compound, space group, method, atomic volume [A^3/atom]
LiZrSe2, P-3m1, r2SCAN+rVV10, 19.9
Tl2BaO2, R-3m, r²SCAN, 23.1
NaBa2O, Cmme, rev-vdW-DF2, 42.7
MnAl₂O₄ (manganese aluminum oxide), Imma, r²SCAN, 9.8
BaV₃O₈ (barium vanadium oxide), P2₁/m, r²SCAN, 13.4
RuO3, P6322, r²SCAN, 10.5
Sc₅Te₃ (scandium telluride), P6₃/mcm, r2SCAN+rVV10, 22.5
GaOsO₄ (gallium osmium oxide), P2₁/c, r²SCAN, 10.5